Relaxed structures from a DFT study of Hf on La's site next to Si on La's site in La2O3 (P-3m1)

They can include metastable forms, forms that only their symmetry keeps from distorting, and reference structures, such as a clean host or a free molecule. Many lattices were held, and may come from another functional. Learned potentials proposed many of the starting structures, and made any amorphous part.

A supercell with the defect (1 Hf, 46 La, 72 O and 1 Si atoms, charge +2), relaxed in r2SCAN:
120
Lattice="0 13.6321 0 11.8057 -6.816 0 0 -6.816 -12.254" pbc="T T T"
O 7.98 -6.902 -12.213
La 7.883 -4.62 -10.757
La 3.963 2.311 -10.77
La 6.052 -8.011 -10.735
La 9.891 -7.947 -10.725
La 3.91 -4.553 -10.679
La 11.773 -4.479 -10.733
La 9.746 -1.205 -10.704
La 5.802 -1.14 -10.746
La 1.955 -0.993 -10.675
La 7.888 2.191 -10.747
La 1.97 5.716 -10.668
La 0.063 -4.614 -10.632
O 5.89 -5.733 -10.156
O 7.766 -2.319 -10.18
O 4.014 4.598 -10.18
O 7.95 -9.176 -10.113
O 9.877 -5.668 -10.09
O 0.073 -2.315 -10.12
O 3.849 -2.275 -10.087
O 11.779 -2.233 -10.081
O 5.889 1.117 -10.127
O 9.872 1.069 -10.092
O 1.95 1.261 -10.105
O 2.01 -5.673 -9.878
O 9.824 -7.952 -8.354
O 3.948 2.276 -8.353
O 6.063 -7.931 -8.309
O 7.863 -4.61 -8.349
O 9.783 -1.171 -8.319
O 5.796 -1.105 -8.31
O 1.971 -1.009 -8.28
O 7.883 2.206 -8.298
O 1.955 5.677 -8.269
O 3.989 -4.531 -8.208
O 11.785 -4.514 -8.22
O 11.783 2.15 -8.143
La 4.003 4.576 -7.657
La 5.927 -5.691 -7.635
La 9.853 -5.712 -7.577
La 0.011 -2.297 -7.635
La 3.866 -2.252 -7.608
La 7.787 -2.305 -7.643
La 11.791 -2.258 -7.588
La 5.877 1.149 -7.634
La 9.801 1.058 -7.609
La 1.961 1.248 -7.56
La 7.941 4.471 -7.629
La 2.022 7.928 -7.539
O 11.655 -7.264 -6.186
O 9.438 -3.211 -6.154
O 2.352 3.656 -6.215
O 5.937 -3.362 -6.055
O 1.974 -3.346 -6.139
O 7.807 -0.035 -6.07
O 5.944 3.412 -6.136
O 9.81 3.45 -6.056
O 4.001 6.747 -6.115
O 8.077 -6.713 -5.97
O 11.77 -0.285 -5.974
O 3.821 0.113 -6.035
La 1.847 -1.01 -4.675
La 3.789 2.293 -4.659
La 9.913 -7.935 -4.624
La 3.951 -4.507 -4.594
La 7.95 -4.484 -4.631
La 9.814 -1.258 -4.623
La 5.868 -1.101 -4.571
O 1.337 1.486 -4.593
La 11.796 2.248 -4.587
La 7.848 2.274 -4.578
La 1.98 5.548 -4.649
La 5.926 5.685 -4.57
O 10.407 -5.346 -3.999
O 9.826 1.092 -3.954
O 0.001 3.869 -4.021
O 1.984 7.893 -4.006
O 3.841 -2.213 -3.936
O 5.819 1.2 -3.909
Si 0.076 2.218 -3.859
O 3.993 4.51 -3.857
O 7.899 4.554 -3.897
O 5.925 7.98 -3.946
O 0.062 11.312 -3.86
O 7.789 -2.229 -3.827
O 1.943 -0.702 -2.272
O 3.543 2.064 -2.269
O 8.003 -4.602 -2.214
O 9.955 -1.236 -2.201
O 0.354 2.064 -2.211
O 1.891 5.575 -2.201
O 3.924 9.129 -2.151
O 7.842 2.247 -2.102
O 5.901 5.683 -2.103
O 9.895 5.765 -2.149
O 0.013 9.061 -2.149
O 5.832 -1.092 -2.039
La 3.818 -2.2 -1.559
La 1.977 7.884 -1.555
La 7.862 -2.283 -1.483
La 9.845 1.079 -1.536
La 5.779 1.206 -1.546
La 3.923 4.48 -1.511
La 7.908 4.564 -1.506
La 5.945 7.987 -1.536
La 0.057 11.375 -1.511
La 9.91 -5.658 -1.423
La 0.014 4.456 -1.398
Hf 2.023 1.102 -1.207
O 10.003 -3.528 -0.1
O 3.539 0.233 -0.082
O 1.952 2.942 -0.065
O 5.677 3.325 -0.123
O 1.947 10.423 -0.113
O 6.029 -3.471 -0.026
O 0.394 0.234 -0.041
O 9.883 3.45 -0.007
O 0.039 6.726 -0.017
O 3.843 6.779 -0.009
O 7.965 6.852 -0.025
